Computed values

| Crystal | Symmetry | Functional | Remark | Heat of formation [eV per atom] | observed |
|---|---|---|---|---|---|
| cubic K$_{2}$ReCl$_{6}$ | - | GGA-PBE | not the ground state | -1.3 | formation enthalpy = -1312 kJ/mol (cubic, 298 K) |
| GaAl2B3Sb6 | P3m1 | r2SCAN meta-GGA | - | 0.2 | - |
| PtPd$_{3}$Si$_{4}$ (platinum palladium silicide) | P4mm, #99 | GGA-PBEsol | doubtful: it includes the strain energy of another functional's geometry | -0.6 | - |
| Ti$_{2}$PtCu intermetallic | P4/mmm, #123 | GGA-PBE | - | -0.5 | - |
| AuCuBrI | P3m1, #156 | PET-MAD-S 1.6+D3(BJ) (machine-learned potential) | - | -0.2 | - |
| InAu$_{7}$O$_{4}$ (indium gold oxide) | C2/m, #12 | revPBE | doubtful: it includes the strain energy of another functional's geometry | 0.0 | - |
| SnGe$_{2}$Si$_{3}$N$_{8}$ | C2, #5 | PBE+D3(BJ) | doubtful: it includes the strain energy of another functional's geometry | -0.6 | - |
| ScAl6C2Te2 | Pm | DFT-LDA | doubtful: it includes the strain energy of another functional's geometry | 0.0 | - |